| crystal | space group | system | functional | remark | result |
|---|---|---|---|---|---|
| trisilylamine adsorbed on a free monolayer of WSe2 | - | molecular adsorbate, areal density 0.66 nm⁻² | r2SCAN+rVV10 | - | Q_Bader(adsorbate), net -0.01 e; VL shift upon adsorption -0.01 eV |
| ordered Hf₀.₅Zr₀.₅O₂ | Pc, #7 | nearest-neighbor Si_Hf–Oᵢ pair, polar orthorhombic phase, Hf and Zr in alternate (001) planes, charge +1, spin 1/2, about C1 symmetry, nucleus: O with 1 Si at 1.80 Å, 2 Zr at 2.12 to 2.79 Å and 1 Hf at 2.31 Å, 2.49 Å from the atom with the most spin | PBEsol on HSE06 geometries | this charge is never the stable one | ¹⁷O Fermi contact term -3.12 MHz; ¹⁷O anisotropic hfi parameter (A∥ − a)/2 -3.77 MHz; C_Q(¹⁷O) -2.87 MHz; Voronoi atomic spin population ρ 0.022 electrons |
| α-cristobalite SiO₂(101) slab terminated by 4.9 single Si–OH groups per nm² of surface | - | etch step (*O)3SiF + H2O(g) → (*O)2SiF(OH) + *OH (H2O breaking the Si-O back bond; biaxially strained by +2%), cell area 1.70 nm² | HSE06-D3(BJ)//r2SCAN+rVV10 with a ωB97M-V cluster correction | not checked against measurements | reactant adsorption energy (negative if bound) -0.67 eV; product energy relative to the separated reactants 0.32 eV |
| one Au atom adsorbed on the Cu(100) slab with an applied equibiaxial tensile strain of 1.5% | - | - | r2SCAN+rVV10 | this method missed its lab check on metal adatoms | E_ad, free-atom reference (negative for exothermic adsorption) -3.808 eV |